Simulation summary

calcium fluoride, thin (010)-oriented layer, about 8 Å thick, with H for the outermost F | LDA | ionization energy: 5.55 eV